Simulation summary

Formula, System, Method, Remark, Result
silicon (100) surface in the 2×1 reconstruction with one hydrogen atom bonded to each dimer atom, "surface Si atom (bonded to H and 3 Si, and to Ni of the adsorbate; 0.2 Å below the adsorbate-free surface's top heavy atom) beside the adsorbed product of the step Si-H* + Ni(iPr-amd)2 → Si-Ni(iPr-amd)* + HiPr-amd (iPr-amd = N,N'-diisopropylacetamidinato), adsorbate coverage of 0.85 per nm²", HSE06 ΔSCF on r²SCAN+rVV10 geometries, "its lab check passed, but had no case like this; the product may have lower forms", "core-level Si 2p3/2 binding energy (from the vacuum level of the adsorbate-free surface, calibrated to one measured line) 104.18 eV; core-level Si 2p3/2 binding-energy shift (relative to the substrate's own line) 0.27 eV"
bare Cu(111), "Si atom (bonded to 3 H and N, and to 2 Cu of the surface) of intact adsorbed SiH3(NEt2), coverage 1.14 per nm²", PBEsol ΔSCF on r²SCAN+rVV10 geometries, "its lab check passed, but had no case like this", "core-level Si 2p3/2 binding energy (from the Fermi level, calibrated to one measured line) 100.57 eV"
hydroxylated (0001) surface of hexagonal La2O3 with 10.0 OH groups per nm², "Si atom (in Cl5Si2; bonded to 3 Cl and Si, and to O of the surface) of the adsorbed product of the step O-H* + Si2Cl6 → O-Si(SiCl3)Cl2* + HCl (SiCl3 = trichlorosilyl), adsorbate coverage of 0.83 per nm²", PBEsol ΔSCF on r²SCAN+rVV10 geometries, "its lab check passed, but had no case like this; one of several forms of this termination; the surface is metastable, as it has a lower form; the product may have lower forms; a little less sure, as it converged slowly", "core-level Si 2p3/2 binding energy (from the vacuum level of the adsorbate-free surface, calibrated to one measured line) 105.94 eV"
clean β-Si3N4(10-10) surface, "surface Si atom (bonded to 4 N; 0.6 Å below the adsorbate-free surface's top heavy atom; one of 3 alike) beside intact adsorbed SiMe3(NMe2), adsorbate coverage of 0.76 per nm²", PBEsol ΔSCF on r²SCAN+rVV10 geometries, "its lab check passed, but had no case like this; a bond of the surface opens", "core-level Si 2p3/2 binding energy (from the vacuum level of the adsorbate-free surface, calibrated to one measured line) 108.03 eV; core-level Si 2p3/2 binding-energy shift (relative to the substrate's own line) 0.76 eV"
"bare Si0.5Ge0.5(100), with buckled dimers (p(2×2))", "surface Si atom (bonded to Si and 2 Ge, and to I of the adsorbate; 0.7 Å below the adsorbate-free surface's top heavy atom) beside intact adsorbed SiH2I2, coverage 0.82 per nm²", r²SCAN ΔSCF on r²SCAN+rVV10 geometries, "its lab check passed, but had no case like this; one random arrangement of the alloy; at best metastable, as a reacted form is lower", "core-level Si 2p3/2 binding energy (from the vacuum level of the adsorbate-free surface, calibrated to one measured line) 104.68 eV; core-level Si 2p3/2 binding-energy shift (relative to the substrate's own line) 0.47 eV; initial-state part of the Si 2p3/2 shift (relative to the substrate's own line) 0.55 eV; final-state (screening) part of the Si 2p3/2 shift (relative to the substrate's own line) -0.08 eV"
"hydroxylated α-Al2O3(0001), with 15.3 bridging OH per nm²", "Si atom (in a molecule with no bond to the surface; bonded to 2 H and 2 N) of intact adsorbed SiH2(NEt2)2, coverage 0.73 per nm²", HSE06 ΔSCF on r²SCAN+rVV10 geometries, "its lab check passed, but had no case like this", "core-level Si 2p3/2 binding energy (from the vacuum level of the adsorbate-free surface, calibrated to one measured line) 105.39 eV"
F-covered α-cristobalite SiO2(101) (F coverage = 4.9 nm⁻²), "surface Si atom (bonded to F and 3 O, and to N of the adsorbate; 1.2 Å below the adsorbate-free surface's top heavy atom) beside intact adsorbed SiMe2(NMe2)2, adsorbate coverage of 0.61 per nm²", r²SCAN ΔSCF on r²SCAN+rVV10 geometries, "its lab check passed, but had no case like this", "core-level Si 2p3/2 binding energy (from the vacuum level of the adsorbate-free surface, calibrated to one measured line) 109.44 eV; core-level Si 2p3/2 binding-energy shift (relative to the substrate's own line) -0.34 eV; initial-state part of the Si 2p3/2 shift (relative to the substrate's own line) 0.01 eV; final-state (screening) part of the Si 2p3/2 shift (relative to the substrate's own line) -0.35 eV"
clean anatase TiO2(101), "Si atom (bonded to 3 H and N; one of 3 alike) of intact adsorbed trisilylamine, adsorbate coverage of 0.86 per nm²", r²SCAN ΔSCF on r²SCAN+rVV10 geometries, "its lab check passed, but had no case like this; at best metastable, as a reacted form is lower", "core-level Si 2p3/2 binding energy (from the vacuum level of the adsorbate-free surface, calibrated to one measured line) 106.84 eV"